Computed values

[GAM] Al5AsSb4 (space group R3m): volume = 29.5 Å³ per atom